{"formula": "an adlayer of N(CH3)2 on Mo/Si-terminated tetragonal MoSi2(110)", "case": "1.25 nm² cell", "xc": "r2SCAN+rVV10//rev-vdW-DF2", "remark": "not checked against measurements; a forced packing, past saturation", "Ē_f per adsorbate (θ = 6.4 nm⁻², zero of energy: CH4(g), NH3(g), H2(g)) [eV]": 2.23}
{"formula": "Si(100)-(2×1), with one Cl on each dimer atom", "case": "etch step (*Ge)2(*GeCl)SiCl + HCl(g) → (*Ge)2SiCl2 + *GeHCl (HCl breaking the Si-Ge dimer bond; Ge in place of three of the site's Si neighbours), 1.18 nm² cell", "xc": "r2SCAN+rVV10", "length of the Si–Cl bond formed in the reaction, in the product geometry [Å]": 2.06, "length of the Ge–H bond formed in the reaction, in the product geometry [Å]": 1.57}
{"formula": "single gas-phase pair of neutral Fe and Te atoms", "case": "lowest electronic state found, classical scattering by the repulsive part of the potential, by centre-of-mass energy", "xc": "scalar-relativistic CCSD(T)", "remark": "not checked against measurements; less sure, as one determinant describes the pair poorly", "diffusion cross section at 100 eV [Å²]": 4.48, "diffusion cross section at 300 eV [Å²]": 2.82, "diffusion cross section at 1000 eV [Å²]": 1.50, "diffusion cross section at 3000 eV [Å²]": 0.792}
{"formula": "neutral Si–N bond hydrolysis in Si(NH2)3–NHCH3 (SiCN cluster model) in water", "case": "3 further explicit waters, in pure water, associative path", "xc": "ωB97M-V/SMD//B3LYP-D4", "remark": "this method missed its lab check; ωB97M-V's Si-N barriers are far below those from measured etch rates", "activation free energy at 25 °C (largest rise from the reactants or any earlier minimum) [kJ mol⁻¹]": 63.3, "per-bond log10 TST rate (rate in s⁻¹) in water alone at T = 25 °C": 1.7}
{"formula": "the gas-phase reaction HfCpCl3 + Si(OH)(NH2)3 → Hf(OSi(NH2)3)CpCl2 + HCl", "case": "second reactant: a molecular model of a silanol on nitride; surface modeled: silicon nitride", "xc": "transition-state theory with Eckart tunneling on r2SCAN-D4//ωB97X-D3(BJ)", "remark": "not checked against measurements; another of the model's groups binds in the highest saddle, which may lie too low; overstated, as the saddle lies below the reactants", "log10 of the high-pressure-limit rate constant (cm³ molecule⁻¹ s⁻¹) at 100 °C": -13.5, "log10 of the high-pressure-limit rate constant (cm³ molecule⁻¹ s⁻¹) at 200 °C": -14.4, "log10 of the high-pressure-limit rate constant (cm³ molecule⁻¹ s⁻¹) at 300 °C": -15.0, "log10 of the high-pressure-limit rate constant (cm³ molecule⁻¹ s⁻¹) at 400 °C": -15.4}
{"formula": "amorphous InGaZnO4 quenched at 3 K/ps", "case": "O atom (neighbours Ga at 1.80 Å (which has 4 O), Zn at 1.94 Å (4 O), Zn at 1.99 Å (5 O); 3.3 Å from the defect) at an O vacancy (charge 0; the missing O was bonded to 2 In, 1 Ga and 1 Zn; nearest metals Ga at 1.5 Å, Zn at 1.8 Å, In at 2.0 Å, In at 2.5 Å and Zn at 3.3 Å)", "xc": "LAK ΔSCF on r2SCAN geometries", "remark": "not checked against measurements; a learned potential made the glass", "O 1s core-level shift (CLS) from the mean O binding energy in the pristine film [eV]": -0.25}
{"formula": "wurtzite AlN doped with 4.17% B on the cation sites", "case": "(0001) film at 0% biaxial strain, one quasi-random Al46B2N48 cell, single domain", "xc": "LDA", "remark": "not checked against measurements", "elastic stiffness C11 [GPa]": 404, "elastic stiffness C12 [GPa]": 146, "elastic stiffness C13 [GPa]": 115, "elastic stiffness C33 [GPa]": 379, "elastic stiffness C44 [GPa]": 118}
{"formula": "O-site vacancy at the (010)-plane 180° domain wall in Pca2₁ orthorhombic HfO2", "case": "with the tetragonal pattern reversed and the polar layers in register, which is locally Pbca, charge 0, defect at (0.25, 0.75, 0.25) of the non-polar parent's cell, 3-fold O site, one defect per 53 Å² of wall", "xc": "LDA on r2SCAN+rVV10 geometries", "remark": "not checked against measurements", "defect–wall interaction energy, with attraction counted as positive [eV]": 0.016, "magnitude of the energy change of the defect from one domain to the other [eV]": 0.000}